r2SCAN run on Be2Ge2As3P(111) surface (No. 5) (remark: may be polar) finished: γ_surf = 1.1 J/m^2
r2SCAN run on spinel Fe2GeO4(100) surface (remark: may be polar) finished: γ_surf = 0.8 J/m^2
r2SCAN run on ZrTa3C4(201) surface (No. 65) finished: γ_surf = 1.7 J/m^2
r2SCAN run on NdNi4Ga6(0001) surface (No. 187), treated as non-magnetic finished: γ_surf = 1.4 J/m^2
r2SCAN run on BaZnO2 (P3121), (11-22) surface finished: γ_surf = 0.9 J/m^2
r²SCAN+rVV10 run on Cu4GeP8(121) surface (No. 88) finished: γ_surf = 1.0 J/m^2
r²SCAN+rVV10 run on K3GaTe3 (P21/c), (10-2) surface finished: γ_surf = 0.3 J/m^2
r2SCAN run on LaNi4Pt(100) surface (No. 216) finished: γ_surf = 1.4 J/m^2
r2SCAN run on Mg3BeS4(110) surface (No. 121) finished: γ_surf = 0.7 J/m^2
r2SCAN run on MgPdSn(211) surface (No. 216) finished: γ_surf = 1.1 J/m^2
r2SCAN run on Ti3V2Ge3(10-12) surface (No. 193) finished: γ_surf = 2.0 J/m^2
r²SCAN+rVV10 run on ThB4 (P4/mbm), (111) surface finished: γ_surf = 2.5 J/m^2
r2SCAN run on RbPt2S3(0001) surface (No. 166) finished: γ_surf = 0.2 J/m^2
r2SCAN run on Nb3Sb2Te5(110) surface (No. 136) (remark: may be polar) finished: γ_surf = 0.8 J/m^2
r2SCAN run on NiRu5Al6 (Immm), (101) surface, no spin finished: γ_surf = 2.7 J/m^2
r2SCAN run on LuFe2Co(02-21) surface (No. 166) finished: γ_surf = 2.0 J/m^2
r2SCAN run on Zr3SiC2(0001) surface (No. 194) finished: γ_surf = 2.2 J/m^2
r²SCAN+rVV10 run on TmAgTe2(10-12) surface (No. 164) finished: γ_surf = 0.6 J/m^2
r²SCAN+rVV10 run on LaC2IO6 (C2/c), (11-1) surface finished: γ_surf = 0.7 J/m^2
r²SCAN+rVV10 run on In5As3Se3(010) surface (No. 25) finished: γ_surf = 0.6 J/m^2
r2SCAN run on CeRh2Au(110) surface (No. 123) finished: γ_surf = 1.5 J/m^2
r2SCAN run on Fe2CuGe2(101) surface (No. 51) finished: γ_surf = 1.5 J/m^2
r2SCAN run on La3ZnO6(111) surface (No. 36) finished: γ_surf = 0.8 J/m^2
r2SCAN run on BaTa4O6(001) surface (No. 123) finished: γ_surf = 1.2 J/m^2